Calculated properties

Task: estimate the HSE06 result for the H interstitial (H_{i}) in MgSe2Zn (P-4m2) (chemically ordered alloy).
Answer: shortest H–Se separation, defect charge +1 1.48 Å and shortest H–Zn separation, defect charge -1 1.76 Å